Calculations on Ba2LuMoO6 (space group Immm) with r2SCAN+U yield a V/N of 14.5 Å³/atom.